DFT results

We ran PBEsol on LuZr₂N₃ (I4/mmm) and found that its bulk modulus is 242 GPa.
When ScAgCuSi (F4̄3m) is calculated with LDA, the bulk modulus is 129 GPa.
When TaNiCu₂ (P4/mmm) is calculated with PET-OMat-S (machine-learned potential), the bulk modulus is 172 GPa.
We ran MACE-MPA-0 (machine-learned potential) on CdZn₆Te₇ (R3m) and found that its bulk modulus is 44 GPa.